First-principles data

Calculations on a surface O atom (bonded to H and Hf, and to Hf of the adsorbate; 0.1 Å above the adsorbate-free surface's top heavy atom) beside reacted Hf(NEtMe)4 (turned into C12H33HfN4 (with H from the slab, on O)) on amorphous HfO2 with 6.7 OH per nm² (coverage 0.42 per nm²) with PBEsol ΔSCF on r2SCAN+rVV10 geometries (remark: its lab check passed, but had no case like this; one small patch, and a learned potential made the glass; other products may be lower) yield an EB(O 1s) (adsorbate-free surface E_vac = 0, calibrated to one experimental line) of 536.07 eV and a ΔBE(O 1s) vs. the substrate peak of 1.56 eV.
With PBEsol ΔSCF on r2SCAN+rVV10 geometries, we obtain for an O atom (bonded to O, and to 2 Ga of the surface) of intact adsorbed O2 on clean GaAs(110) surface (surface coverage 0.74 nm⁻²) (remark: its lab check passed, but had no case like this; a bond of the surface opens; less sure, as electrons probably drifted into a level that the hole pulls down) an EB(O 1s) (adsorbate-free surface E_vac = 0, calibrated to one experimental line) of 536.66 eV.
Calculations on an O atom (bonded to C and Si; O-C 1.44 Å, O-Si 1.61 Å; one of 2 alike) of intact adsorbed Si(OEt)4 on clean Al(111) surface (surface coverage 0.91 nm⁻²) with PBEsol ΔSCF on r2SCAN+rVV10 geometries (remark: its lab check passed, but had no case like this; the hole is probably overscreened in this small cell) yield an O 1s binding energy (referenced to the Fermi level, calibrated to one measured line) of 533.60 eV.
With PBEsol ΔSCF on r2SCAN geometries, we obtain for an O atom (bonded to 4 Hf at 2.15 to 2.33 Å; 2.4 Å from the defect's centre; 4.1 Å into the monoclinic HfO2(010) from the electrode's outer plane) at H on O's site (1.8 Å into the monoclinic HfO2(010) from the electrode's outer plane) in a stack of monoclinic HfO₂(010) sandwiched between Mo(110) electrodes with 5.6 additional O atoms/nm² (remark: atoms' shifts narrowly missed their lab check; one small model of the interface; the oxide's binding energies are probably too high) an O 1s BE (vs. EF, calibrated to one measured line) of 531.43 eV.